Computed values

At the G0W0+BSE level, cotunnite HfO2 shows a reflectance at 589 nm of 16.00 % and a refractive index at 589 nm of 2.333. When HfO2 (phase not stated) is measured, the refractive index is 2.122 (at 589 nm).
At the HSE06+BSE level, Lu2Pt2O7 in Fd-3m (-3.6% biaxial strain in the (111) plane) shows a reflectance at 589 nm of 19.72 % and a refractive index at 589 nm of 2.598.
At the PBEsol level, WC in P63/mmc shows a reflectance at 589 nm of 57.17 %, a refractive index at 589 nm of 3.990, an extinction coefficient at 589 nm of 3.516, a refractive index at 193 nm of 1.972 and an extinction coefficient at 193 nm of 2.089.
At the DD-PBE0 level, Sr4TaVN2O6 in Amm2 shows a reflectance at 589 nm of 17.23 %, a refractive index at 589 nm of 2.419, an extinction coefficient at 589 nm of 0.000, a refractive index at 193 nm of 2.317 and an extinction coefficient at 193 nm of 0.832.
According to r²SCAN, W2Si in P-31m (-2% biaxial strain in the (0001) plane) has a reflectance at 589 nm of 49.68 %, a refractive index at 589 nm of 4.476, an extinction coefficient at 589 nm of 2.365, a refractive index at 193 nm of 1.620 and an extinction coefficient at 193 nm of 2.614.
According to r²SCAN, La2Pt4InCd3 in P-4m2 has a reflectance at 589 nm of 56.52 %, a refractive index at 589 nm of 1.799, an extinction coefficient at 589 nm of 2.953, a refractive index at 193 nm of 1.191 and an extinction coefficient at 193 nm of 1.520.
At the r²SCAN level, Pd9CoSn2 in P4/mmm shows a reflectance at 589 nm of 67.39 %, a refractive index at 589 nm of 2.738, an extinction coefficient at 589 nm of 4.428, a refractive index at 193 nm of 1.260 and an extinction coefficient at 193 nm of 1.590.
At the PBEsol level, TiCoC2 in P4/nmm shows a reflectance at 589 nm of 55.89 %, a refractive index at 589 nm of 3.974, an extinction coefficient at 589 nm of 3.361, a refractive index at 193 nm of 1.843 and an extinction coefficient at 193 nm of 2.221.
According to PBEsol, Sr2SnPtO6 in Fm-3m has a reflectance at 589 nm of 17.67 %, an extinction coefficient at 589 nm of 0.079, a refractive index at 193 nm of 2.026, an extinction coefficient at 193 nm of 0.880 and a lowest optical phonon at the zone centre (negative if imaginary) of -228.1 cm⁻¹.
At the r²SCAN level, TiAlO3 in Pnma (+4.5% biaxial strain in the (001) plane) shows a reflectance at 589 nm of 10.00 %, a refractive index at 589 nm of 1.923, an extinction coefficient at 589 nm of 0.052, a refractive index at 193 nm of 2.260 and an extinction coefficient at 193 nm of 1.287.
At the PBEsol level, VTi2Si3C6 in P3m1 shows a reflectance at 589 nm of 42.38 %, a refractive index at 589 nm of 4.204, an extinction coefficient at 589 nm of 1.450, a refractive index at 193 nm of 1.952 and an extinction coefficient at 193 nm of 1.680.
At the LDA level, Ni5AlSe2 in I4/mmm shows a reflectance at 589 nm of 61.70 %, a refractive index at 589 nm of 2.615, an extinction coefficient at 589 nm of 3.774, a refractive index at 193 nm of 1.707 and an extinction coefficient at 193 nm of 1.628.